crystal  case  functional  remark  energy required to desorb the volatile reaction product [eV]
a-SiO2 (4.1 OH/nm²)  etch step (*O)SiF3 + CH3F(g) → *OCH3 + SiF4(g) (CH3F breaking the last Si-O back bond; once the site has reacted with 2 HF), at the Si that starts bonded to F at 1.56, F at 1.57, F at 1.57 and O at 1.60 Å, whose 1.60 Å bond breaks, 1.45 nm² cell  HSE06-D3(BJ)//r²SCAN+rVV10 with a ωB97M-V cluster correction  not checked against measurements; a better way to the gas may need less; one patch of a glass that a learned potential made; one site of one small amorphous model; the surface is metastable, as it has a lower form  0.33